PBEsol+SOC gives the (100) surface of GdAu$_2$Si$_2$ in I4/mmm (slab thickness = 4.2 Å) a density of states N(E) averaged over approximately E$_F$ ± 0.2 eV of 0.632 states/eV per atom, a max. atomic spin moment m$_s$ of 6.713 μ_B and a largest single-atom μ$_{orb}$ (magnitude) of 0.123 μ_B.